Crystal	Symmetry	Case	Theory	Remark	Result
cubic diamond (C)	-	sulfur–hydrogen complex (S_C–Hᵢ), charge 0, spin 1/2, about Cs symmetry, nucleus: C with 4 C at 1.52 to 1.60 Å, 2.77 Å from the atom with the most spin	r²SCAN on HSE06 geometries	in a test radical the isotropic part was over 25% off the all-electron value	isotropic ¹³C hyperfine coupling a 20.6 MHz; axial ¹³C hyperfine coupling b (A∥ = a + 2b) 1.39 MHz
4H-SiC	P63mc	interstitial Rh, 4H polytype, charge +2, spin 1/2, about Cs symmetry, nucleus: C with 4 Si at 1.86 to 2.01 Å and 1 Rh at 2.22 Å, 2.22 Å from the atom with the most spin	DD-PBE0 on HSE06 geometries	-	isotropic ¹³C hyperfine coupling a 43.5 MHz; axial ¹³C hyperfine coupling b (A∥ = a + 2b) 6.82 MHz; net spin on the atom (in its Voronoi cell) 0.070 electrons
alpha-Al₂O₃	-	carbon–magnesium complex (CO–MgAl), charge 0, spin 1/2, about C1 symmetry, nucleus: C with 1 O at 1.57 Å and 3 Al at 1.94 to 2.05 Å, part of the defect and with the most spin	PBEsol on HSE06 geometries	-	isotropic ¹³C hyperfine coupling a 51.1 MHz; axial ¹³C hyperfine coupling b (A∥ = a + 2b) 67.5 MHz; net spin on the atom (in its Voronoi cell) 0.659 electrons
diamond cubic Si	-	carbon–tellurium complex (CSi–TeSi), charge +1, spin 1/2, about C3v symmetry, nucleus: C with 3 Si at 1.92 Å, part of the defect and with the most spin	HSE	sensitive to the k-mesh; rough, as it's sensitive to the k-mesh	isotropic ¹³C hyperfine coupling a 85.5 MHz; axial ¹³C hyperfine coupling b (A∥ = a + 2b) 53.9 MHz